DFT results

formula; space group; functional; bulk elastic modulus [GPa]
nordenskiöldine (CaSn(BO3)2); -; r2SCAN; 129
orthorhombic Sc2CoCuSn2; Pmc2_1, #26; r2SCAN; 90